BaMo<sub>2</sub>O<sub>6</sub> (P2<sub>1</sub>2<sub>1</sub>2<sub>1</sub>); DFT-r2SCAN; formation energy -2.42 eV/atom
Co<sub>2</sub>Zr<sub>2</sub>TaN<sub>5</sub> (C2/m); DFT-r2SCAN; formation energy -1.06 eV/atom
Ag2ZnSnS3 (Cc); r2SCAN+rVV10; formation energy -0.46 eV/atom
PtSi2O6 (P-3); DFT-r2SCAN; formation energy -2.18 eV/atom
Ga<sub>2</sub>O<sub>3</sub> (Cmc2<sub>1</sub>); r2SCAN+rVV10; formation energy -2.01 eV/atom [measured: Ga2O3 (C2/m): formation enthalpy = -1089 kJ/mol, or -2.257 eV/atom (298.15 K)]
CsBaAs (F-43m); DFT-r2SCAN; formation energy -0.82 eV/atom
CaPb<sub>2</sub>SnPo<sub>2</sub>Te<sub>2</sub> (Pmmm); r2SCAN+rVV10; formation energy -0.70 eV/atom
Be4NiO5 (Pmn21); r2SCAN+U; formation energy -2.64 eV/atom
Ti2Si (P63/mmc); DFT-r2SCAN; formation energy -0.66 eV/atom
AgGeSiTe<sub>4</sub> (C2), without spin polarization; r2SCAN+rVV10; formation energy -0.03 eV/atom
Cu<sub>5</sub>Si<sub>2</sub>S (P4<sub>2</sub>/m); DFT-r2SCAN; formation energy 0.05 eV/atom
NaCu<sub>3</sub>Te<sub>2</sub> (R3m); r2SCAN+rVV10; formation energy -0.28 eV/atom